Calculations on BaSrNiF6 (space group P3m1) with hybrid DFT (HSE06) yield a density of 5.349 g/cm³, a mean distance to the nearest neighbour of 2.152 Å, a lattice constant a of 5.718 Å, a lattice constant c of 4.360 Å, a mean distance from Ba to its 12 nearest neighbours of 2.787 Å and a mean distance from Sr to its 12 nearest neighbours of 2.769 Å.

With rev-vdW-DF2, we obtain for triclinic ordered SrTe1.5Se0.5 (space group P1, No. 1) (remark: doubtful: it includes the strain energy of another functional's geometry) an energy of mixing from SrSe2 and SrTe2 in the C2/c structure of -1.428 meV/atom.

Calculations on Sn6Si3Ge (space group R3m) with PET-OMAD-S (machine-learned potential) yield a volume of 28.7 Å³ per atom.

Calculations on a neutral Zn interstitial in Zr4Zn2In5 (space group P2/m) (33-atom cell) with DFT (r2SCAN) yield a density of states within about 0.4 eV of the Fermi level of 0.344 states/eV per atom.